Electrons in Ge2P2S6 (Pc) was studied in HSE06+SOC, where its Seebeck coefficient at 300 K (doping 1e+18 per cm³) equals -527 μV/K, its Seebeck coefficient at 300 K (doping 1e+19 per cm³) equals -331 μV/K, its Seebeck coefficient at 300 K (doping 1e+20 per cm³) equals -151 μV/K and its Seebeck coefficient at 300 K (doping 1e+21 per cm³) equals -32 μV/K. Within r²SCAN+SOC, electron transport in As2Te3O11 (P-1, No. 2) is found to have a Seebeck coefficient at 300 K (doping 1e+18 per cm³) of -552 μV/K, a Seebeck coefficient at 300 K (doping 1e+19 per cm³) of -354 μV/K, a Seebeck coefficient at 300 K (doping 1e+20 per cm³) of -162 μV/K and a Seebeck coefficient at 300 K (doping 1e+21 per cm³) of -40 μV/K. Electron transport in tetragonal Lu2Ge2O7 was studied in r²SCAN+SOC, where its Seebeck coefficient at 300 K (doping 1e+18 per cm³) equals -381 μV/K, its Seebeck coefficient at 300 K (doping 1e+19 per cm³) equals -193 μV/K and its Seebeck coefficient at 300 K (doping 1e+20 per cm³) equals -58 μV/K. Within HSE06+SOC, electron transport in AgInTeS4 (Imma, No. 74) is found to have a Seebeck coefficient at 300 K (doping 1e+18 per cm³) of -406 μV/K, a Seebeck coefficient at 300 K (doping 1e+19 per cm³) of -216 μV/K, a Seebeck coefficient at 300 K (doping 1e+20 per cm³) of -74 μV/K and a Seebeck coefficient at 300 K (doping 1e+21 per cm³) of -19 μV/K. Electrons in LaCO (C2/m) was studied in r²SCAN+SOC, where its Seebeck coefficient at 300 K (doping 1e+18 per cm³) equals -658 μV/K, its Seebeck coefficient at 300 K (doping 1e+19 per cm³) equals -459 μV/K, its Seebeck coefficient at 300 K (doping 1e+20 per cm³) equals -263 μV/K and its Seebeck coefficient at 300 K (doping 1e+21 per cm³) equals -80 μV/K. Within HSE06+SOC, electrons in ScNbS4 (C2/m) is found to have a Seebeck coefficient at 300 K (doping 1e+18 per cm³) of -423 μV/K, a Seebeck coefficient at 300 K (doping 1e+19 per cm³) of -242 μV/K, a Seebeck coefficient at 300 K (doping 1e+20 per cm³) of -115 μV/K and a Seebeck coefficient at 300 K (doping 1e+21 per cm³) of -40 μV/K. Electron transport in K2AgBi (Cmcm, No. 63) was studied in r²SCAN+SOC (remark: The undoped crystal's own electrons and holes change the coefficient by 10 μV/K or more up to 10¹⁸ per cm³ at 900 K, and the second set's often at heavier doping and lower temperature too. Those values hang on the gap, and on giving electrons and holes the same relaxation time. r2SCAN usually makes a gap too narrow. HSE06 gives these bands a gap of 1.12 eV), where its Seebeck coefficient at 300 K (doping 1e+18 per cm³) equals -310 μV/K, its Seebeck coefficient at 300 K (doping 1e+19 per cm³) equals -142 μV/K, its Seebeck coefficient at 300 K (doping 1e+20 per cm³) equals -71 μV/K and its Seebeck coefficient at 300 K (doping 1e+21 per cm³) equals -50 μV/K. Electron transport in RbH5P2O8 (C2/c, No. 15) was studied in r²SCAN+SOC, where its Seebeck coefficient at 300 K (doping 1e+18 per cm³) equals -408 μV/K, its Seebeck coefficient at 300 K (doping 1e+19 per cm³) equals -217 μV/K and its Seebeck coefficient at 300 K (doping 1e+20 per cm³) equals -70 μV/K. Positive charge carriers (holes) in MgPSeS2 (C2/m, No. 12) was studied in r²SCAN+SOC, where its Seebeck coefficient at 300 K (doping 1e+18 per cm³) equals 601 μV/K, its Seebeck coefficient at 300 K (doping 1e+19 per cm³) equals 404 μV/K, its Seebeck coefficient at 300 K (doping 1e+20 per cm³) equals 217 μV/K and its Seebeck coefficient at 300 K (doping 1e+21 per cm³) equals 70 μV/K. Within HSE06+SOC, electron transport in chalcopyrite AgInSe2 (I-42d, No. 122) is found to have a Seebeck coefficient at 300 K (doping 1e+18 per cm³) of -203 μV/K and a Seebeck coefficient at 300 K (doping 1e+19 per cm³) of -68 μV/K. Within r²SCAN+SOC, positive charge carriers (holes) in Ba2Ta2O7 (Imma, No. 74) is found to have a Seebeck coefficient at 300 K (doping 1e+18 per cm³) of 670 μV/K, a Seebeck coefficient at 300 K (doping 1e+19 per cm³) of 472 μV/K, a Seebeck coefficient at 300 K (doping 1e+20 per cm³) of 278 μV/K and a Seebeck coefficient at 300 K (doping 1e+21 per cm³) of 103 μV/K. Electrons in Mg6Bi2PN (Fm-3m) was studied in r²SCAN+SOC (remark: The undoped crystal's own electrons and holes change the coefficient by 10 μV/K or more up to 10¹⁸ per cm³ at 900 K, and the second set's often at heavier doping and lower temperature too. Those values hang on the gap, and on giving electrons and holes the same relaxation time. r2SCAN usually makes a gap too narrow. HSE06 gives these bands a gap of 0.61 eV), where its Seebeck coefficient at 300 K (doping 1e+18 per cm³) equals -330 μV/K, its Seebeck coefficient at 300 K (doping 1e+19 per cm³) equals -206 μV/K and its Seebeck coefficient at 300 K (doping 1e+20 per cm³) equals -79 μV/K. Electron transport in LaAgF4 (P4/mmm, No. 123) was studied in HSE06+SOC, where its Seebeck coefficient at 300 K (doping 1e+18 per cm³) equals -420 μV/K, its Seebeck coefficient at 300 K (doping 1e+19 per cm³) equals -228 μV/K and its Seebeck coefficient at 300 K (doping 1e+20 per cm³) equals -77 μV/K. Positive charge carriers (holes) in ordered SnSe0.2S0.8 (C2/m, No. 12) was studied in HSE06+SOC, where its Seebeck coefficient at 300 K (doping 1e+18 per cm³) equals 93 μV/K, its Seebeck coefficient at 300 K (doping 1e+19 per cm³) equals 216 μV/K and its Seebeck coefficient at 300 K (doping 1e+20 per cm³) equals 66 μV/K. Positive charge carriers (holes) in Ca2BiSbO6 (R3, No. 146) was studied in HSE06+SOC, where its Seebeck coefficient at 300 K (doping 1e+18 per cm³) equals 693 μV/K, its Seebeck coefficient at 300 K (doping 1e+19 per cm³) equals 495 μV/K, its Seebeck coefficient at 300 K (doping 1e+20 per cm³) equals 299 μV/K and its Seebeck coefficient at 300 K (doping 1e+21 per cm³) equals 116 μV/K. Within r²SCAN+SOC, electron transport in BiSiF7 (P2_1, No. 4) (remark: The electrons are so heavy that they may hop rather than move in bands, which the calculation assumes) is found to have a Seebeck coefficient at 300 K (doping 1e+18 per cm³) of -720 μV/K, a Seebeck coefficient at 300 K (doping 1e+19 per cm³) of -522 μV/K, a Seebeck coefficient at 300 K (doping 1e+20 per cm³) of -325 μV/K and a Seebeck coefficient at 300 K (doping 1e+21 per cm³) of -138 μV/K. Electron transport in TbTaO4 (P2/c, No. 13) was studied in HSE06, where its Seebeck coefficient at 300 K (doping 1e+18 per cm³) equals -620 μV/K, its Seebeck coefficient at 300 K (doping 1e+19 per cm³) equals -423 μV/K, its Seebeck coefficient at 300 K (doping 1e+20 per cm³) equals -231 μV/K and its Seebeck coefficient at 300 K (doping 1e+21 per cm³) equals -76 μV/K. Positive charge carriers (holes) in YAlO3 (Pnma, No. 62) was studied in r²SCAN+SOC, where its Seebeck coefficient at 300 K (doping 1e+18 per cm³) equals 664 μV/K, its Seebeck coefficient at 300 K (doping 1e+19 per cm³) equals 467 μV/K, its Seebeck coefficient at 300 K (doping 1e+20 per cm³) equals 283 μV/K and its Seebeck coefficient at 300 K (doping 1e+21 per cm³) equals 142 μV/K. Within r²SCAN+SOC, electron transport in HfAs2 (Pnma, No. 62) (remark: The undoped crystal's own electrons and holes change the coefficient by 10 μV/K or more up to 10²¹ per cm³ at 300 K, up to 10²¹ at 600 K and up to 10²¹ at 900 K, and the second set's often at heavier doping and lower temperature too. Those values hang on the overlap, and on giving electrons and holes the same relaxation time. r2SCAN can close a real gap) is found to have a Seebeck coefficient at 300 K (doping 1e+18 per cm³) of -13 μV/K, a Seebeck coefficient at 300 K (doping 1e+19 per cm³) of -13 μV/K, a Seebeck coefficient at 300 K (doping 1e+20 per cm³) of -16 μV/K and a Seebeck coefficient at 300 K (doping 1e+21 per cm³) of -21 μV/K. Positive charge carriers (holes) in WSe2 (P6_3mc, No. 186) was studied in r²SCAN+SOC (remark: The undoped crystal's own electrons and holes change the coefficient by 10 μV/K or more up to 10¹⁸ per cm³ at 900 K, and the second set's often at heavier doping and lower temperature too. Those values hang on the gap, and on giving electrons and holes the same relaxation time. r2SCAN usually makes a gap too narrow. HSE06 gives these bands a gap of 1.46 eV), where its Seebeck coefficient at 300 K (doping 1e+18 per cm³) equals 484 μV/K, its Seebeck coefficient at 300 K (doping 1e+19 per cm³) equals 290 μV/K, its Seebeck coefficient at 300 K (doping 1e+20 per cm³) equals 137 μV/K and its Seebeck coefficient at 300 K (doping 1e+21 per cm³) equals 38 μV/K. Within r²SCAN+SOC, electrons in PtGeS (Pca21) (remark: The undoped crystal's own electrons and holes change the coefficient by 10 μV/K or more up to 10¹⁸ per cm³ at 900 K, and the second set's often at heavier doping and lower temperature too. Those values hang on the gap, and on giving electrons and holes the same relaxation time. r2SCAN usually makes a gap too narrow. HSE06 gives these bands a gap of 1.39 eV) is found to have a Seebeck coefficient at 300 K (doping 1e+18 per cm³) of -408 μV/K, a Seebeck coefficient at 300 K (doping 1e+19 per cm³) of -227 μV/K, a Seebeck coefficient at 300 K (doping 1e+20 per cm³) of -93 μV/K and a Seebeck coefficient at 300 K (doping 1e+21 per cm³) of -40 μV/K. Within r²SCAN+SOC, positive charge carriers (holes) in ordered Hg0.5Zn0.5Te (P-4m2, No. 115) (remark: The undoped crystal's own electrons and holes change the coefficient by 10 μV/K or more up to 10¹⁸ per cm³ at 600 K and up to 10¹⁹ at 900 K, and the second set's often at heavier doping and lower temperature too. Those values, of which some even have their sign reversed, hang on the gap, and on giving electrons and holes the same relaxation time. r2SCAN usually makes a gap too narrow. HSE06 gives these bands a gap of 0.67 eV) is found to have a Seebeck coefficient at 300 K (doping 1e+18 per cm³) of 340 μV/K, a Seebeck coefficient at 300 K (doping 1e+19 per cm³) of 192 μV/K, a Seebeck coefficient at 300 K (doping 1e+20 per cm³) of 96 μV/K and a Seebeck coefficient at 300 K (doping 1e+21 per cm³) of 26 μV/K. Positive charge carriers (holes) in ZnSnSbP (Cc, No. 9) was studied in r²SCAN+SOC (remark: The undoped crystal's own electrons and holes change the coefficient by 10 μV/K or more up to 10¹⁸ per cm³ at 600 K and up to 10¹⁹ at 900 K, and the second set's often at heavier doping and lower temperature too. Those values hang on the gap, and on giving electrons and holes the same relaxation time. r2SCAN usually makes a gap too narrow. HSE06 gives these bands a gap of 0.91 eV), where its Seebeck coefficient at 300 K (doping 1e+18 per cm³) equals 345 μV/K, its Seebeck coefficient at 300 K (doping 1e+19 per cm³) equals 174 μV/K, its Seebeck coefficient at 300 K (doping 1e+20 per cm³) equals 74 μV/K and its Seebeck coefficient at 300 K (doping 1e+21 per cm³) equals 33 μV/K. Positive charge carriers (holes) in Y2ScAlO6 (P2_1/c, No. 14) was studied in r²SCAN+SOC, where its Seebeck coefficient at 300 K (doping 1e+18 per cm³) equals 595 μV/K, its Seebeck coefficient at 300 K (doping 1e+19 per cm³) equals 398 μV/K, its Seebeck coefficient at 300 K (doping 1e+20 per cm³) equals 218 μV/K and its Seebeck coefficient at 300 K (doping 1e+21 per cm³) equals 117 μV/K. Electron transport in CaO2 (I4/mmm, No. 139) was studied in r²SCAN+SOC, where its Seebeck coefficient at 300 K (doping 1e+18 per cm³) equals -648 μV/K, its Seebeck coefficient at 300 K (doping 1e+19 per cm³) equals -451 μV/K, its Seebeck coefficient at 300 K (doping 1e+20 per cm³) equals -260 μV/K and its Seebeck coefficient at 300 K (doping 1e+21 per cm³) equals -114 μV/K. Within r²SCAN+SOC, positive charge carriers (holes) in Ti3O5(OH)2 (C2/m, No. 12) (remark: The holes are so heavy that they may hop rather than move in bands, which the calculation assumes) is found to have a Seebeck coefficient at 300 K (doping 1e+18 per cm³) of 783 μV/K, a Seebeck coefficient at 300 K (doping 1e+19 per cm³) of 584 μV/K, a Seebeck coefficient at 300 K (doping 1e+20 per cm³) of 386 μV/K and a Seebeck coefficient at 300 K (doping 1e+21 per cm³) of 192 μV/K. Within r²SCAN+SOC, positive charge carriers (holes) in SrC2O2N2 (R3c, No. 161) is found to have a Seebeck coefficient at 300 K (doping 1e+18 per cm³) of 781 μV/K, a Seebeck coefficient at 300 K (doping 1e+19 per cm³) of 583 μV/K, a Seebeck coefficient at 300 K (doping 1e+20 per cm³) of 384 μV/K and a Seebeck coefficient at 300 K (doping 1e+21 per cm³) of 176 μV/K. Positive charge carriers (holes) in NaBeSb (P6_3/mmc, No. 194) was studied in HSE06+SOC, where its Seebeck coefficient at 300 K (doping 1e+18 per cm³) equals 414 μV/K, its Seebeck coefficient at 300 K (doping 1e+19 per cm³) equals 223 μV/K, its Seebeck coefficient at 300 K (doping 1e+20 per cm³) equals 82 μV/K and its Seebeck coefficient at 300 K (doping 1e+21 per cm³) equals 27 μV/K. Positive charge carriers (holes) in Sn(AsO4)F (Pnma, No. 62) was studied in HSE06+SOC, where its Seebeck coefficient at 300 K (doping 1e+18 per cm³) equals 654 μV/K, its Seebeck coefficient at 300 K (doping 1e+19 per cm³) equals 457 μV/K, its Seebeck coefficient at 300 K (doping 1e+20 per cm³) equals 268 μV/K and its Seebeck coefficient at 300 K (doping 1e+21 per cm³) equals 119 μV/K. Within HSE06+SOC, electron transport in ScRhF6 (R-3, No. 148) is found to have a Seebeck coefficient at 300 K (doping 1e+18 per cm³) of -748 μV/K, a Seebeck coefficient at 300 K (doping 1e+19 per cm³) of -549 μV/K, a Seebeck coefficient at 300 K (doping 1e+20 per cm³) of -351 μV/K and a Seebeck coefficient at 300 K (doping 1e+21 per cm³) of -154 μV/K. Within r²SCAN+SOC, electron transport in andalusite-type Al2GeO5 is found to have a Seebeck coefficient at 300 K (doping 1e+18 per cm³) of -382 μV/K, a Seebeck coefficient at 300 K (doping 1e+19 per cm³) of -194 μV/K and a Seebeck coefficient at 300 K (doping 1e+20 per cm³) of -59 μV/K. Electron transport in LiBeBO3 (P-1, No. 2) was studied in r²SCAN+SOC, where its Seebeck coefficient at 300 K (doping 1e+18 per cm³) equals -440 μV/K, its Seebeck coefficient at 300 K (doping 1e+19 per cm³) equals -247 μV/K, its Seebeck coefficient at 300 K (doping 1e+20 per cm³) equals -89 μV/K and its Seebeck coefficient at 300 K (doping 1e+21 per cm³) equals -36 μV/K.